First-principles data

Task: estimate the PET-MAD-S 1.6 (machine-learned potential) result for Mg₃Zn₅Te₈ (Pmm2) (Pmm2-type order, 58% pairs of dissimilar atoms).
Answer: relative energy vs. the Pmm2 ordering with 54% heteroatomic pairs -1.627 meV/atom